Ru (Im-3m) / r2SCAN (remark: doubtful: the cell is unstable against strain in DFT) / elastic stiffness c11: 66.95 GPa / elastic stiffness c12: 429.8 GPa / elastic stiffness c44: 191.4 GPa